triclinic C4H16B5NO11 [P1, no. 1] (+1.5% biaxial strain parallel to (001), zero out-of-plane strain) was studied in r2SCAN+D3(BJ) (remark: doubtful: the cell isn't fully relaxed), where its energy relative to the unstrained structure equals 0.513 meV atom⁻¹ and its mean in-plane stress σ∥ (positive = tensile) equals 0.653 GPa.
orthorhombic Cd4SeTeS2 [Amm2, no. 38] (-1.6% isotropic strain within the (100) plane) was studied in Stillinger-Weber (force field), where its energy relative to the unstrained structure equals 4.903 meV atom⁻¹ and its mean in-plane stress σ∥ (positive = tensile) equals -1.791 GPa.
Au4Cu3In [I4/mmm] (+2.4% uniaxial strain along [100]) was studied in PBEsol (remark: doubtful), where its energy relative to the unstrained structure equals 0.987 meV atom⁻¹.
Within PET-OMat-S (machine-learned potential), trigonal Bi2CN2O2 [P-3m1, no. 164] (+2.4% isotropic strain within the (10-10) plane) is found to have an energy relative to the unstrained structure of 7.032 meV atom⁻¹ and a mean in-plane stress σ∥ (positive = tensile) of 2.889 GPa.
Within PET-OMAD-S (machine-learned potential), pyrochlore indium digermanate (+0.75% isotropic strain within the (111) plane) is found to have an energy relative to the unstrained structure of 0.994 meV atom⁻¹ and a mean in-plane stress σ∥ (positive = tensile) of 1.992 GPa.
Ta4N5 [I4/m] (-3% biaxial strain in the (100) plane, other dimensions held) was studied in PET-OMAD-S (machine-learned potential), where its energy relative to the unstrained structure equals 52.44 meV atom⁻¹ and its mean in-plane stress σ∥ (positive = tensile) equals -27.57 GPa.
Within PET-OMat-S (machine-learned potential), hexagonal LuNi5 [P6/mmm, no. 191] (uniaxial strain ∥ [0001]: +1%) is found to have an energy relative to the unstrained structure of 1.002 meV atom⁻¹ and an axial stress under uniaxial loading (tensile positive) of 2.458 GPa.
Within PBEsol, Ti3Al [P63/mmc] (+3.6% shear strain between [1-100] and [0001]) is found to have an energy relative to the unstrained structure of 4.107 meV atom⁻¹ and a shear component of the stress tensor of 2.273 GPa.
TaV7 [I4/mmm] (+3% shear strain between [001] and [100]) was studied in SevenNet-l3i5 (machine-learned potential), where its energy relative to the unstrained structure equals 1.574 meV atom⁻¹ and its shear component of the stress tensor equals 1.194 GPa.
tetragonal Sr2Zn3Al5 [P-4m2, no. 115] (+3% biaxial strain parallel to (110), zero out-of-plane strain) was studied in PBEsol, where its energy relative to the unstrained structure equals 14.64 meV atom⁻¹ and its mean in-plane stress σ∥ (positive = tensile) equals 3.679 GPa.
trigonal Cd3ZnSSe3 [P3m1, no. 156] (ε = +1.5% along [1-100], all other strain components zero) was studied in r²SCAN, where its energy relative to the unstrained structure equals 1.078 meV atom⁻¹ and its axial stress under uniaxial loading (tensile positive) equals 1.103 GPa.
Mg2LaSmCu4 [P-6m2] (-1% uniaxial strain along [0001]) was studied in MACE-MPA-0 (machine-learned potential), where its energy relative to the unstrained structure equals 0.265 meV atom⁻¹ and its axial stress under uniaxial loading (tensile positive) equals -0.423 GPa.
monoclinic Hf3ZrPd4Ge4 [Pm, no. 6] (-0.5% isotropic strain within the (001) plane) was studied in HSE06, where its energy relative to the unstrained structure equals 0.800 meV atom⁻¹ and its mean in-plane stress σ∥ (positive = tensile) equals -1.516 GPa.
Within PET-OMat-S (machine-learned potential), tetragonal ZrTaRu2 [P4/mmm, no. 123] (uniaxial strain ∥ [100]: -1.2%) is found to have an energy relative to the unstrained structure of 1.638 meV atom⁻¹ and an axial stress under uniaxial loading (tensile positive) of -2.667 GPa.
Within PET-OMAD-S+D3(BJ) (machine-learned potential), 36H-SiC [P3m1] (-0.5% biaxial strain in the (0001) plane) is found to have an energy relative to the unstrained structure of 0.945 meV atom⁻¹ and a mean in-plane stress σ∥ (positive = tensile) of -3.005 GPa.
calcium metagermanate wollastonite (+2.4% isotropic strain within the (001) plane) was studied in r²SCAN, where its energy relative to the unstrained structure equals 8.106 meV atom⁻¹ and its mean in-plane stress σ∥ (positive = tensile) equals 3.870 GPa.
orthorhombic magnesium tetraboride (MgB4) [Pnma, no. 62] (+3.6% biaxial strain parallel to (001), zero out-of-plane strain) was studied in MS-PBEl, where its energy relative to the unstrained structure equals 25.69 meV atom⁻¹ and its mean in-plane stress σ∥ (positive = tensile) equals 12.07 GPa.
Within r²SCAN, tetragonal HfAu5Zn4 [P4/mmm, no. 123] (-2% isotropic strain within the (001) plane) (remark: doubtful) is found to have an energy relative to the unstrained structure of 4.208 meV atom⁻¹.
Within SevenNet-l3i5 (machine-learned potential), monoclinic Pt2Pd5 [C2/m, no. 12] (-1% isotropic strain within the (001) plane) is found to have an energy relative to the unstrained structure of 2.150 meV atom⁻¹ and a mean in-plane stress σ∥ (positive = tensile) of -2.265 GPa.
orthorhombic MnFe2 [Fmmm, no. 69] (+1.6% isotropic strain within the (001) plane) was studied in MEAM (force field), where its energy relative to the unstrained structure equals 5.739 meV atom⁻¹ and its mean in-plane stress σ∥ (positive = tensile) equals 4.660 GPa.
tetragonal Y2Pt2In [P4/mbm, no. 127] (-1.5% isotropic strain within the (001) plane) was studied in SevenNet-l3i5 (machine-learned potential), where its energy relative to the unstrained structure equals 3.337 meV atom⁻¹ and its mean in-plane stress σ∥ (positive = tensile) equals -1.565 GPa.
A sheet of InSe (-0.8% uniaxial strain along a shortest lattice vector) was studied in PET-OMAD-S+D3(BJ) (machine-learned potential), where its energy relative to the unstrained structure equals 0.352 meV atom⁻¹ and its uniaxial stress (tension positive) equals -0.401 N/m.
orthorhombic Mn2Co3Si [Cmmm, no. 65] (-1.5% isotropic strain within the (001) plane) was studied in SevenNet-0 (machine-learned potential), where its energy relative to the unstrained structure equals 1.431 meV atom⁻¹ and its mean in-plane stress σ∥ (positive = tensile) equals -1.239 GPa.
Within MACE-MPA-0 (machine-learned potential), orthorhombic Hf2Ir3Ni3 [Pmmm, no. 47] (+1.5% isotropic strain within the (010) plane) is found to have an energy relative to the unstrained structure of 6.537 meV atom⁻¹ and a mean in-plane stress σ∥ (positive = tensile) of 4.673 GPa.
orthorhombic MnPd11 [Immm, no. 71] (+1.6% isotropic strain within the (001) plane) was studied in PET-OMat-S (machine-learned potential) (remark: not the ground state), where its energy relative to the unstrained structure equals 2.595 meV atom⁻¹ and its mean in-plane stress σ∥ (positive = tensile) equals 1.739 GPa.
Cu2GeSSe2 [Cmc21] (+3.38% shear strain between [100] and [010]) was studied in r²SCAN, where its energy relative to the unstrained structure equals 2.257 meV atom⁻¹ and its shear component of the stress tensor equals 1.040 GPa.
orthorhombic CeRu2CP [Cmcm, no. 63] (+2.25% isotropic strain within the (001) plane) was studied in PBEsol, where its energy relative to the unstrained structure equals 15.43 meV atom⁻¹ and its mean in-plane stress σ∥ (positive = tensile) equals 7.388 GPa.
Ag3Zn6Ga2BO12 [I222] (+2.25% biaxial strain in the (010) plane) was studied in CHGNet 0.3.0 (machine-learned potential), where its energy relative to the unstrained structure equals 3.581 meV atom⁻¹ and its mean in-plane stress σ∥ (positive = tensile) equals 2.141 GPa.
rhombohedral Sr3Ca5Ni2S12 [R32, no. 155] (-0.8% isotropic strain within the (11-20) plane) was studied in PET-OMAD-S (machine-learned potential), where its energy relative to the unstrained structure equals 0.778 meV atom⁻¹ and its mean in-plane stress σ∥ (positive = tensile) equals -0.758 GPa.
Within SevenNet-l3i5 (machine-learned potential), orthorhombic Fe3Ir2PdNi6 [Pmm2, no. 25] (-2.4% isotropic strain within the (001) plane) is found to have an energy relative to the unstrained structure of 10.89 meV atom⁻¹ and a mean in-plane stress σ∥ (positive = tensile) of -6.160 GPa.
InGaSSe [R3m] (-0.8% biaxial strain in the (0001) plane) was studied in CHGNet 0.3.0+D3(BJ) (machine-learned potential), where its energy relative to the unstrained structure equals 0.549 meV atom⁻¹ and its mean in-plane stress σ∥ (positive = tensile) equals -0.470 GPa.
monoclinic Sn3GeTe4 [P2/c, no. 13] (uniaxial strain ∥ [001]: -1.5%) was studied in MACE-MPA-0 (machine-learned potential), where its energy relative to the unstrained structure equals 0.847 meV atom⁻¹ and its axial stress under uniaxial loading (tensile positive) equals -0.567 GPa.